LiNi₂P₂ [I4/mmm, #139], Al substituting for Li, on 1 of 5 sublattice sites by PET-MAD-S 1.6 (machine-learned potential) -> substitutional energy 1.84 eV